Computed values

[r2SCAN] O3-KCrS2, at T = 600 K: 3rd-order/2nd-order force ratio in percent for thermal displacements with classical statistics = 24, percent of heat-carrying phonon scattering due to four-phonon processes = 16, wave-like tunneling share of κL in percent = 4
[r²SCAN+rVV10] trigonal MoSeS (space group P-3m1, trigonal), at T = 300 K: 3rd-order/2nd-order force ratio in percent for thermal displacements with classical statistics = 11, percent of heat-carrying phonon scattering due to four-phonon processes = 2, wave-like tunneling share of κL in percent = 0.00
[r2SCAN] rhombohedral Ba2SrTeO6 (space group R-3, rhombohedral), at T = 300 K: 3rd-order/2nd-order force ratio in percent for thermal displacements with classical statistics = 14, percent of heat-carrying phonon scattering due to four-phonon processes = 34, wave-like tunneling share of κL in percent = 34
[r2SCAN] PtGeS (space group Pca21), at 600 K: 3rd-order/2nd-order force ratio in percent for thermal displacements with classical statistics = 17, percent of heat-carrying phonon scattering due to four-phonon processes = 6, wave-like tunneling share of κL in percent = 1
[r2SCAN] PdAl (space group P213), at 300 K: 3rd-order/2nd-order force ratio in percent for thermal displacements with classical statistics = 17, percent of heat-carrying phonon scattering due to four-phonon processes = 4, wave-like tunneling share of κL in percent = 1
[r2SCAN] tetragonal LaOBr (space group P4/nmm, tetragonal), at T = 300 K: 3rd-order/2nd-order force ratio in percent for thermal displacements with classical statistics = 14, percent of heat-carrying phonon scattering due to four-phonon processes = 9, wave-like tunneling share of κL in percent = 3
[r2SCAN] tetragonal Li2CaGeO4 (space group I-42m, tetragonal), at T = 300 K: 3rd-order/2nd-order force ratio in percent for thermal displacements with classical statistics = 16, percent of heat-carrying phonon scattering due to four-phonon processes = 13, wave-like tunneling share of κL in percent = 5
[r2SCAN] rhombohedral RuIrF6 (space group R-3, rhombohedral), at T = 600 K: 3rd-order/2nd-order force ratio in percent for thermal displacements with classical statistics = 24, percent of heat-carrying phonon scattering due to four-phonon processes = 18, wave-like tunneling share of κL in percent = 6